Simulation summary

Calculations on monoclinic KSr2IO6 (P2_1/c) with DFT-HSE06 yield a calculated smallest direct band-gap energy Eg,dir of 4.89 eV, a calculated band gap including spin-orbit coupling of 4.69 eV and a calculated minimum direct band gap with spin-orbit coupling of 4.90 eV.

With DFT-HSE06, we obtain for Na4LiCuF8 (Cmmm) a calculated smallest direct band-gap energy Eg,dir of 4.13 eV.